First-principles data

Q: What does a mean-field microkinetic model on rev-vdW-DF2 (worse than guessing on published processes) give for thermal ALD of TiAl on Al-terminated γ-TiAl(110) from TiCl4, then AlH(CH3)2 (doses: 10 Pa for 2 s then 100 Pa for 10 s, with 5 s purges) (remark: this model missed its lab check; some by-products' volatility is assumed; saturation is unsure, as dense layers rebuild the surface; self-limited growth, off the film's composition, with solid TiC favoured; the outcome rests on a by-product's vapour pressure, which is very unsure)?
A: The net Al gain per ALD cycle at a substrate temperature of 200 °C is 5.2 atoms/nm² and the net Ti gain per ALD cycle at a substrate temperature of 200 °C is 2.3 atoms/nm².

Q: What does a mean-field microkinetic model on rev-vdW-DF2 (worse than guessing on published processes) give for TiCl4/Al(CH3)3 thermal ALD of Al3Ti (TiCl4 dosed first) on Al-terminated Al3Ti(110) (doses: 10 Pa for 2 s then 100 Pa for 10 s, with 5 s purges) (remark: this model missed its lab check; saturation is unsure, as dense layers rebuild the surface; no growth of Al3Ti, with solid TiC favoured; that may be false, as this functional puts deposition too far uphill; the outcome rests on a by-product's vapour pressure, which is very unsure)?
A: The net Al gain per ALD cycle at a substrate temperature of 200 °C is 0.00 atoms/nm² and the net Ti gain per ALD cycle at a substrate temperature of 200 °C is 0.00 atoms/nm².

Task: estimate the a mean-field microkinetic model on rev-vdW-DF2 (worse than guessing on published processes) result for thermal ALD of RuAl on Al-terminated RuAl(100) from Ru(dmbd)(CO)3, then Al(CH3CH(CH2)CH3)3 (doses: 10 Pa for 2 s then 100 Pa for 10 s, with 5 s purges, dmbd: 2,3-dimethylbutadiene) (remark: this model missed its lab check; growth from the precursor alone may be false; the model has no sink for the precursor's carbon, so any that stays limits growth; the cycles deposit an excess of the co-reactant's metal, with solid Al2O3 favoured; the co-reactant alone keeps depositing its own metal).
Answer: net Al gain per ALD cycle at a substrate temperature of 200 °C 180 atoms/nm², net Ru gain per ALD cycle at a substrate temperature of 200 °C 0.00 atoms/nm², net Al gain per ALD cycle at a substrate temperature of 300 °C 7900 atoms/nm² and net Ru gain per ALD cycle at a substrate temperature of 300 °C 0.00 atoms/nm²

Q: What does a mean-field microkinetic model on rev-vdW-DF2 (worse than guessing on published processes) give for thermal ALD of CoAl on Al/Co-terminated CoAl(110) from Co(iPr-dad)2, then Al(CH3)3 (doses: 10 Pa for 2 s then 100 Pa for 10 s, with 5 s purges, iPr-dad: 1,4-diisopropyl-1,4-diazabutadiene) (remark: this model missed its lab check; the model has no sink for the precursor's carbon, so any that stays limits growth; no growth of CoAl, with solid C favoured; that may be false, as this functional puts deposition too far uphill)?
A: The net Al gain per ALD cycle at a substrate temperature of 100 °C is 0.00 atoms/nm², the net Co gain per ALD cycle at a substrate temperature of 100 °C is 0.00 atoms/nm², the net Al gain per ALD cycle at a substrate temperature of 200 °C is 0.00 atoms/nm², the net Co gain per ALD cycle at a substrate temperature of 200 °C is 0.00 atoms/nm², the net Al gain per ALD cycle at a substrate temperature of 300 °C is 0.00 atoms/nm² and the net Co gain per ALD cycle at a substrate temperature of 300 °C is 0.00 atoms/nm².